Computed values

* Nb2PdTe6 (space group P-31m, trigonal): r²SCAN+rVV10 crystal density 7.03 g/cm3, cohesive energy E_c 4.01 eV atom⁻¹, DOS(E_F) 0.659 per eV per atom
* B6Sr (space group Pm-3m, cubic): DFT (r2SCAN) crystal density 3.44 g/cm3, E_hull (compound itself excluded from the hull) -254 meV atom⁻¹, cohesive energy E_c 6.09 eV atom⁻¹, DOS(E_F) 0.01 per eV per atom [expt.: density 3.42 g/cm³ (X-ray density)]
* Bi8Cu2LiSb (space group P3m1, trigonal): r²SCAN+rVV10 crystal density 8.96 g/cm3, cohesive energy E_c 2.76 eV atom⁻¹, DOS(E_F) 0.147 per eV per atom
* HfRu2Ir2Ga3 (space group R3m): r²SCAN+rVV10 crystal density 14.12 g/cm3, E_hull (compound itself excluded from the hull) 6 meV atom⁻¹, cohesive energy E_c 6.20 eV atom⁻¹, DOS(E_F) 0.22 per eV per atom
* CdCu2O4 (space group P4_2/mmc, tetragonal): r²SCAN+U crystal density 5.77 g/cm3, E_hull (compound itself excluded from the hull) 175 meV atom⁻¹
* AsSb4Te4 (space group P-3m1, trigonal): vdW-DF-cx crystal density 6.65 g/cm3, E_hull (compound itself excluded from the hull) 68 meV atom⁻¹, DOS(E_F) 0.47 per eV per atom
* SbScTe3 (space group Fddd, orthorhombic): r²SCAN+rVV10 crystal density 5.56 g/cm3, cohesive energy E_c 3.67 eV atom⁻¹
* HgPtTe (space group F-43m): r²SCAN+rVV10 crystal density 12.59 g/cm3, E_hull (compound itself excluded from the hull) 264 meV atom⁻¹, cohesive energy E_c 3.16 eV atom⁻¹, DOS(E_F) 0.39 per eV per atom